crystal & symmetry & functional & interband ε2 (3 eV) & interband ε2 (5 eV) \\
\hline
intermetallic Ti5NbGa4 & P4/mmm, no. 123 & DFT-r2SCAN & 15 & 10 \\